Computed values

- SnPt7 (space group Fm-3m, no. 225): r²SCAN (remark: metallic, and in good metals electrons carry most of the heat) electronic thermal conductivity by Wiedemann Franz at 300 K 25 W/(m K), bulk over shear modulus 5.01, longitudinal sound speed 3.98 km/s, transverse sound speed 1.58 km/s, mean sound speed 1.79 km/s, Debye temperature 212 K, minimum lattice thermal conductivity 0.63 W/(m K)
- C13H20BNO2 (space group P-1): r2SCAN+rVV10 mean Bader charge (C) 0.06 e, mean Bader charge (H) 0.04 e, mean Bader charge (B) 2.26 e, mean Bader charge (O) -1.34 e, mean Bader charge (N) -1.26 e
- CoS2O8 (space group C2/m, no. 12): r2SCAN+U+rVV10 mean electron mass 17.00 m_e
- PuU2LiS4 (space group P2/m, no. 10): r²SCAN electrons per atom (filled shells, U 6d) 2.4, electrons per atom (filled shells, U 5f) 3.0, band centre from the Fermi level (filled shells, U 5f) -0.74 eV, electrons per atom (filled shells, Pu 6d) 2.2, electrons per atom (filled shells, Pu 5f) 5.5, band centre from the Fermi level (filled shells, Pu 5f) -0.92 eV
- Sc4Mg3Se8 (space group C2/m, no. 12): r²SCAN states at the Fermi level per eV per atom of its element (Sc 3d) 0.85, states at the Fermi level per eV per atom of its element (Se 4p) 0.032
- Zr5Se8 (space group Cm, no. 8): r2SCAN+rVV10 resistivity times mean free path along worst axis 968 ×10⁻¹⁶ Ω m²
- Ga4Ir2ZrSc (space group Amm2, no. 38): r²SCAN unscreened plasma energy of free electrons 4.09 eV, least unscreened plasma energy over polarisations 3.08 eV, lowest plasmon 17.86 eV, plasmonic quality −ε1/ε2 at 633 nm 0.12, sunlight absorbed by an opaque piece 43 %, daylight through a 10 nm film 28 %
- Ag2Rb2GeSe4 (space group Fddd, no. 70): r2SCAN+rVV10 shifted to the HSE06 gap refractive index at long wavelengths 2.36, electronic permittivity 5.58, refractive index at 589 nm 2.57, birefringence at long wavelengths 0.060, birefringence at 589 nm 0.164, onset of direct absorption at 1 per μm 2.48 eV
- Ni2Zr2Si (space group C2/c, no. 15): r²SCAN field gradient Vzz (Zr) 2.18 ×10²¹ V/m², field gradient's asymmetry (Zr) 0.94, quadrupole coupling size (Zr) 9.28 MHz, highest NQR line (Zr) 2.48 MHz, field gradient Vzz (Ni) -2.41 ×10²¹ V/m², field gradient's asymmetry (Ni) 0.30
- InIrHo (space group P-62m, no. 189): r²SCAN width of hyperbolic range 0.00 eV, mean interband ε2 from 800 to 2500 nm 45
- YRhGa2 (space group Cmcm): r²SCAN quadrupole coupling size (Ga) 23.9 MHz, highest NQR line (Ga) 11.9 MHz
- Ag5Ge (space group Cmmm): r²SCAN electrons per atom (filled shells, Ag 4d) 9.8, band centre from the Fermi level (filled shells, Ag 4d) -4.87 eV, electrons per atom (filled shells, Ge 4s) 1.8, band centre from the Fermi level (filled shells, Ge 4s) -8.25 eV, electrons per atom (filled shells, Ge 4p) 3.2, band centre from the Fermi level (filled shells, Ge 4p) -3.28 eV
- C11H8HgI3N3O (space group C2/m, no. 12): r2SCAN+rVV10 electrons per atom (filled shells, Hg 5d) 9.9, band centre from the valence band top (filled shells, Hg 5d) -6.49 eV, electrons per atom (filled shells, C 2p) 2.6, band centre from the valence band top (filled shells, C 2p) -5.17 eV, electrons per atom (filled shells, O 2p) 4.6, band centre from the valence band top (filled shells, O 2p) -3.16 eV
- GdTlSe2 (space group R-3m, no. 166), 155Gd Mössbauer spectroscopy: r2SCAN+rVV10 isomer shift against a source in SmPd3 (Gd) 0.52 mm/s, quadrupole coupling (Gd) 0.98 mm/s, field gradient Vzz (Gd) 2.22 ×10²¹ V/m², field gradient's asymmetry (Gd) 0.06
- VTeF2 (space group P2/c, no. 13): r2SCAN+U+rVV10 states at Fermi level with spin-orbit coupling 0.17 per eV per atom
- Mg2ZrIn (space group P4/mmm): r²SCAN states at the Fermi level 0.46 per eV per atom
- Mn2TaSe6 (space group C2/m): r2SCAN+rVV10 elastic constant (C46) 7.8 GPa
- Sc5Si2Te2 (space group Cmce): r²SCAN electrons per atom (filled shells, Te 5p) 4.6, band centre from the Fermi level (filled shells, Te 5p) -4.39 eV
- PuRb2I6 (space group P-1, no. 2): r2SCAN+rVV10 electron mass (at 2° from b) 4.1 m_e, electron mass (at 26° from [101]) 30 m_e
- double hexagonal close-packed La: r²SCAN states at the Fermi level per eV per atom of its element (La 5d) 1.30, states at the Fermi level per eV per atom of its element (La 4f) 0.15
- Al12Ga6Ag (space group R-3, no. 148): r²SCAN bulk modulus 71 GPa
- UKCs2Cl6 (space group Fm-3m, no. 225): r2SCAN+U band centre from the valence band top (filled shells, U 5f) -0.12 eV, electrons per atom (filled shells, Cl 3p) 5.6, band centre from the valence band top (filled shells, Cl 3p) -4.21 eV
- AlMg2NaF8 (space group Cmmm, no. 65): r²SCAN electron mass (along c) 0.54 m_e, electron mass (along a) 0.55 m_e, electron mass (along b) 0.56 m_e
- wurtzite SiC: r²SCAN electron density of states mass 0.58 m_e, effective density of conduction states at 300 K 1.1e+19 per cm³, hole mass 1.2 m_e, hole density of states mass 2.0 m_e, effective density of valence states at 300 K 7e+19 per cm³, distance to the next valence band 0.00 eV; vs experiment: SiC (6H, P63mc): hole mass 1 m_e (p-type, Hall measurements)
- NbGaAl2 (space group I-4m2): r²SCAN permittivity at 633 nm (ε1) 17, permittivity at 633 nm (ε2) 26
- KGaZrCl6 (space group P42nm): r2SCAN+rVV10 volume 31.1 Å³/atom
- Ir4PbS8 (space group C2, no. 5): r²SCAN band centre from the valence band top (filled shells, S 3p) -4.30 eV
- Sc5RbSe8 (space group C2/m, no. 12): r2SCAN+rVV10 field gradient Vzz (Rb) 4.08 ×10²¹ V/m², field gradient's asymmetry (Rb) 0.70, quadrupole coupling size (Rb) 13.2 MHz, highest NQR line (Rb) 7.09 MHz
- PtSr2O3 (space group Immm, no. 71): r²SCAN electrons per atom (filled shells, Pt 5d) 8.3, band centre from the valence band top (filled shells, Pt 5d) -3.02 eV, electrons per atom (filled shells, O 2p) 5.2, band centre from the valence band top (filled shells, O 2p) -3.53 eV
- ScAsSe (space group I4/mmm, no. 139): r²SCAN bulk modulus 90 GPa
- GaCsAsH (space group P3m1, no. 156): r2SCAN+rVV10 field gradient Vzz (Cs) -9.43 ×10²¹ V/m², field gradient's asymmetry (Cs) 0.00, quadrupole coupling size (Cs) 0.782 MHz, highest NQR line (Cs) 0.168 MHz, field gradient Vzz (Ga) -4.12 ×10²¹ V/m², field gradient's asymmetry (Ga) 0.00
- Cu2YTlF8 (space group I422, no. 97): r2SCAN+U quadrupole coupling size (Cu) 88.1 MHz, highest NQR line (Cu) 44.1 MHz, field gradient Vzz (F) 9.29 ×10²¹ V/m², field gradient's asymmetry (F) 0.35